bare cobalt(0001) versus amorphous HfO<sub>2</sub>, OH coverage 6.7 nm⁻², initial uptake of MoO2Cl2 after the inhibitor 3-hexyne (100 Pa; a layer with a one-molecule gap in each cell wherever it stays), precursor at 10 Pa by transition-state theory on optB88-vdW//r2SCAN+rVV10 (no better than guessing on published processes) (remark: r2SCAN+rVV10 missed its lab check on sticking probabilities; first steps on ideal surfaces, not a film's selectivity; one patch of a glass that a learned potential made; the limits are for a further step that takes 1 s or no time; this approach missed its lab check on selectivity; uptake on Co(0001) may be too high) → lower bound on the orders of magnitude by which uptake is faster on Co(0001) than on HfO<sub>2</sub> at 550 °C -2.9, upper bound on log10 of the uptake-rate ratio, Co(0001) to HfO<sub>2</sub>, at 550 °C 0.1